According to HSE06 on r²SCAN geometries, P on Si's site at the threading edge (a-type) dislocation in SiC (P63mc) (4H polytype, Burgers vector 1/3⟨11-20⟩, line along [0001], glide plane (1-100), lowest core structure found, one defect per 10.1 Å of line) (remark: not checked against measurements) has a most stable charge state (at the core, Fermi level at mid-gap) of 0.00 e, a most stable charge state (in the bulk, Fermi level at mid-gap) of 1 e, a transition level above the bulk valence band (+1/0, at the core) of 1.52 eV and a transition level above the bulk valence band (0/-1, at the core) of 1.57 eV.